At the r2SCAN on HSE06 geometries level, the germanium-silicon pair (Ge(Si)–Si(i)) in diamond cubic Si (charge +1, spin 1/2, about Cs symmetry, nucleus: Si with 4 Si at 2.35 to 2.46 Å and 1 Ge at 2.43 Å, 2.42 Å from the atom with the most spin) (remark: this charge is never the stable one; the isotropic part lacks core polarization) shows an isotropic ²⁹Si hyperfine parameter A_iso of -45.0 MHz and an axial spin-dipolar term b of the ²⁹Si A-tensor (A∥ = a_iso + 2b) of -2.13 MHz.